Simulation summary

Within DFT (LDA), AsSb2SeTe (#12) (remark: doubtful: it includes the strain energy of another functional's geometry) is found to have an energy relative to the composition-weighted average of Sb2AsTe2 and Sb2AsSe2 in their C2/m forms of 12.80 meV/atom.